{"compound": "GaBP2", "space_group": "P-4m2", "method": "HSE06", "theoretical band gap [eV]": 1.1}